Simulation summary

[r2SCAN+rVV10 shifted to the HSE06 gap] C15H12Br2N2O3 (Cc, #9): static index of refraction (electronic only) = 1.89, high-frequency relative permittivity = 3.58, refractive index at 589 nm = 1.99, optical anisotropy Δn in the long-wavelength limit = 0.518, Δn(589 nm) = 0.653, Abbe coefficient = 9.7